First-principles data

When La5AuSn2 intermetallic (Pbam, orthorhombic) is calculated with HSE06 hybrid DFT, the N(E) within ~0.4 eV of E_F is 0.679 states/eV per atom, the shear modulus (VRH average) is 26.37 GPa, the Hill-averaged Young's modulus is 66.97 GPa and the ν (Hill average) is 0.270.
When Fe_Rh in RhPt2Zn intermetallic (Cmmm, orthorhombic) (1 in 8) is calculated with BEEF-vdW, the N(E) within ~0.4 eV of E_F is 0.751 states/eV per atom, the spin polarization near the Fermi level is -1.52 %, the cell spin magnetic moment is 2.252 Bohr magnetons and the maximum atom-resolved spin moment is 2.957 Bohr magnetons.